r2SCAN+D3(BJ) predicts that SbSe$_{2}$ (C2/m) (+2% isotropic strain within the (001) plane) has a total energy per atom referenced to zero strain of 3.310 meV atom⁻¹ and an average of the two in-plane principal stresses (tension taken as positive) of 0.936 GPa. PET-OMat-S (machine-learned potential) gives ZrVNi$_{2}$Si$_{4}$ (P4mm) a stiffness matrix element C44 of 116.6 GPa, a Poisson's ratio ν$_{H}$ in the Hill approximation of 0.250, a polycrystalline longitudinal elastic wave velocity v$_{l}$ of 6.846 km s⁻¹, a polycrystalline transverse sound velocity of 3.952 km s⁻¹ and a Debye temperature from elastic constants of 544.2 K.